Simulation summary

Crystal, Symmetry, Case, Method, Remark, Isotropic HFC of ⁸⁷Sr [MHz], b(⁸⁷Sr) (hyperfine convention A∥ = a + 2b) [MHz]
tetragonal SrTiO3, I4/mcm, "Os on Ti's site, charge +3, spin 1/2, about C1 symmetry, nucleus: Sr with 12 O at 2.67 to 2.89 Å, 3.45 Å from the atom with the most spin, mean of 2 alike", DFT-HSE06, some of the distortion may be the host's own; the isotropic part lacks core polarization, -0.92, -0.23